Simulation summary

crystal, symmetry, functional, remark, energy relative to the R3 phase [meV atom⁻¹]
GaAlO3, No. 62, DFT (PBEsol), -, 76.81
TiW, R-3m, rSCAN, doubtful: it includes the strain energy of another functional's geometry, 235.0
Ag3SBr, No. 155, optB88-vdW, doubtful: it includes the strain energy of another functional's geometry, 17.26
ScAlO3, No. 155, DFT (PBEsol), -, 3.51